Simulation summary

According to r²SCAN, the H interstitial (H_i) in m-Ni4B3 has a binding energy of one added H atom of -0.55 eV, a volume that one added H atom takes up of 1.9 Å³ and a change of the cell's net moment with one H atom added of 0.00 μB.
At the r²SCAN level, the H interstitial (H_i) in tetragonal Cu4AgZn5 (P4/mmm) (remark: in a cell of 40 atoms) shows a binding energy of one added H atom of -0.79 eV and a volume that one added H atom takes up of 5.8 Å³.
According to r²SCAN, the H interstitial (H_i) in cubic ScCu4Sn (F-43m) has a binding energy of one added H atom of -0.36 eV, a volume that one added H atom takes up of 5.6 Å³ and a change of the cell's net moment with one H atom added of 0.00 μB.
At the r²SCAN level, the H interstitial (H_i) in rhombohedral Ti2In2N (R-3m) shows a binding energy of one added H atom of -0.09 eV, a volume that one added H atom takes up of -2.5 Å³ and a change of the cell's net moment with one H atom added of 0.00 μB.
According to r²SCAN, the H interstitial (H_i) in hexagonal Pd2Si (P-62m) has a binding energy of one added H atom of -0.72 eV, a volume that one added H atom takes up of 4.4 Å³ and a change of the cell's net moment with one H atom added of 0.00 μB.
At the GGA-PBEsol level, interstitial H in Zr5Al3C (P63/mcm) shows a binding energy of one added H atom of 0.68 eV, a volume that one added H atom takes up of 1.6 Å³ and a change of the cell's net moment with one H atom added of 0.00 μB.
According to r²SCAN, interstitial H in La3Co2Ga3 (Cmcm) has a binding energy of one added H atom of 0.54 eV, a volume that one added H atom takes up of 10.6 Å³ and a change of the cell's net moment with one H atom added of 0.01 μB.
According to r²SCAN, interstitial H in Sr2AuGe2 (C2/m) has a binding energy of one added H atom of 0.10 eV, a volume that one added H atom takes up of -1.3 Å³ and a change of the cell's net moment with one H atom added of 0.00 μB.
According to r²SCAN, the H interstitial (H_i) in orthorhombic SrMg4Pd (Pmma) has a binding energy of one added H atom of 0.47 eV, a volume that one added H atom takes up of 0.8 Å³ and a change of the cell's net moment with one H atom added of 0.00 μB.
According to r²SCAN, the H interstitial (H_i) in orthorhombic Mg2Ag5Sn (Pbam) has a binding energy of one added H atom of -0.72 eV, a volume that one added H atom takes up of 3.9 Å³ and a change of the cell's net moment with one H atom added of 0.00 μB.
At the r2SCAN+rVV10 level, the H interstitial (H_i) in cubic ordered Mg0.75Cd0.25Se (P-43m) shows a binding energy of one added H atom of -2.00 eV, a volume that one added H atom takes up of 1.8 Å³ and a change of the cell's net moment with one H atom added of 1 μB.
According to r²SCAN, the H interstitial (H_i) in hexagonal Hf5Si3N (P63/mcm) has a binding energy of one added H atom of -0.22 eV, a volume that one added H atom takes up of 2.4 Å³ and a change of the cell's net moment with one H atom added of 0.00 μB.
According to r²SCAN, interstitial H in HfZr5N4 (C2/m) has a binding energy of one added H atom of 0.86 eV, a volume that one added H atom takes up of -0.5 Å³ and a change of the cell's net moment with one H atom added of 0.00 μB.
At the r²SCAN level, interstitial H in TiPtSi (Pnma) shows a binding energy of one added H atom of -0.31 eV, a volume that one added H atom takes up of 1.6 Å³ and a change of the cell's net moment with one H atom added of 0.00 μB.
At the r2SCAN+rVV10 level, interstitial H in PtBi2 (P31m) shows a binding energy of one added H atom of -0.61 eV, a volume that one added H atom takes up of 3.4 Å³ and a change of the cell's net moment with one H atom added of 0.00 μB.
According to revTPSS, the H interstitial (H_i) in fcc Ca (Fm-3m) (remark: in a cell of 8 atoms) has a binding energy of one added H atom of 0.83 eV and a volume that one added H atom takes up of 0.4 Å³.
According to r²SCAN, the H interstitial (H_i) in orthorhombic Fe14AlGe (Cmmm) has a binding energy of one added H atom of -0.06 eV and a volume that one added H atom takes up of 2.0 Å³.
According to r²SCAN, the H interstitial (H_i) in hexagonal Mg5Pd (P-62m) (remark: in a cell of 12 atoms) has a binding energy of one added H atom of 0.05 eV and a volume that one added H atom takes up of 2.2 Å³.